Rb2UO2F4 (space group C2/m)
functional: HSE
calculated smallest direct band-gap energy E_g,dir: 5.06 eV
calculated electronic band gap E_g with SOC included: 4.67 eV
calculated minimum direct band gap with spin-orbit coupling: 4.72 eV

La2Zr2O7 (space group C2/m)
functional: HSE
calculated smallest direct band-gap energy E_g,dir: 5.74 eV
calculated electronic band gap E_g with SOC included: 5.63 eV